| Crystal | Space group | Theory | Result | observed |
|---|---|---|---|---|
| ScZrZn2Ga2 | P-3m1 | r²SCAN | colour parameter L* 75; CIELAB a* (+ red, − green) -1; b* value 5; chroma C* 5 | - |
| ZrMnNiSi2 | I-4m2 | r²SCAN | cell volume per atom 14.3 A^3/atom | - |
| Bi6FeNb3O18 | P1 | r2SCAN+U shifted to the HSE06 gap | n at 589 nm along the indicatrix axis 24° from the crystallographic c axis 2.40; index of refraction at 20° to the b-axis for a wavelength of 589 nm 2.42; n (λ = 589 nm, E at 9° to a) 2.46 | - |
| Ru2VGe | P4/mmm | r²SCAN | resistivity–mean free path product along the worst axis 35.5 ×10⁻¹⁶ Ω m² | - |
| Ba3Ni2NpO9 | P-3m1 | HSE06 | maximum absolute local magnetic moment on Ni (atomic-sphere integration) 1.36 μB; maximum absolute local magnetic moment on Np (atomic-sphere integration) 1.13 μB; maximum absolute local magnetic moment on O (atomic-sphere integration) 0.30 μB | - |
| CaTi2Al20 | Fd-3m | r²SCAN | C11 147 GPa; C12 61.9 GPa; C44 72.0 GPa | - |
| leningradite (PbCu3V2O8Cl2) | - | r2SCAN+U | zz component of the Pb electric-field-gradient tensor in its principal axis system 7.06 ×10²¹ V/m²; Pb quadrupolar asymmetry parameter η_Q 0.28; zz component of the V electric-field-gradient tensor in its principal axis system 1.97 ×10²¹ V/m²; V quadrupolar asymmetry parameter η_Q 0.40; magnitude of e²qQ/h at the V site 2.48 MHz; highest ν_NQR(V) 0.523 MHz | - |
| VZnAl2 | I-4m2 | r²SCAN | magnetization 0.21 T; spin polarization at E_F -94 % | - |
| NaHg6In | Cmmm | r²SCAN | heat of formation -0.10 eV/atom | - |
| GdTl3 | Pm-3m | r²SCAN | heat of formation -0.30 eV/atom | formation enthalpy = -35.22 kcal/mol (AuCu3 type, 298 K, DTA) |
| Ag3Mg(AsO4)2 | P1 | r²SCAN | average Bader charge of Ag 0.81 e; average Bader charge of Mg 1.77 e; average Bader charge of As 2.77 e; average Bader charge of O -1.22 e | - |
| ZnBeGe2N4 | I-4 | HSE06 | theoretical band gap E_g 3.83 eV | - |